Calculated properties

DFT-r2SCAN predicts that monoclinic yttrium iridium germanide Y2IrGe (P2_1/m) has a shortest interatomic distance of 2.653 Å. DFT-r2SCAN predicts that a (101)-oriented surface of tetragonal intermetallic BaLa4 (I4/mmm) (11.0 Å thick layer) (remark: doubtful) has a shortest interatomic distance of 3.427 Å. DFT-PBEsol predicts that monoclinic tin selenide Sn5Se4 (P2_1/c) has a shortest interatomic distance of 2.684 Å. DFT-r2SCAN gives a (11-20)-oriented surface of rhombohedral Li2HCl (R-3m) (5.0 Å thick layer) (remark: doubtful) a shortest interatomic distance of 2.006 Å.